Calculated properties

Formula  Space group  System  Theory  Remark  γ_surf [J m⁻²]
(010)-oriented orthorhombic barium orthosilicate surface  No. 62  -  DFT (r2SCAN)  -  0.81
NiRhBi4  Cm  (100) surface, no spin  r2SCAN+rVV10  -  0.39
(110)-oriented orthorhombic Zr2GaSi3 surface  No. 51  -  DFT (r2SCAN)  -  1.75
NbFeSn  F-43m  (100) surface  DFT (r2SCAN)  -  1.89
(011)-oriented monoclinic Co2Ir3 surface  No. 12  -  DFT (r2SCAN)  -  2.49
(10-2)-oriented monoclinic La2IrO6 surface  No. 14  -  DFT (r2SCAN)  -  0.65
Ca3CuAsSe2  P63/mmc  (10-10) surface  r2SCAN+rVV10  may be polar  1.08
(100)-oriented monoclinic ScGa2RhO6 surface  No. 11  -  DFT (r2SCAN)  -  0.69
(021)-oriented orthorhombic Ta3WNi2 surface  No. 42  no spin  DFT (r2SCAN)  -  3.18
(100)-oriented tetragonal In2GaBAs4 surface  No. 82  -  DFT (r2SCAN)  -  0.88
(10-12)-oriented trigonal Ga5Al(BO3)6 surface  No. 147  -  DFT (r2SCAN)  -  1.14
(001)-oriented monoclinic Hf12Re5Os4Au5 surface  No. 12  -  DFT (r2SCAN)  -  1.30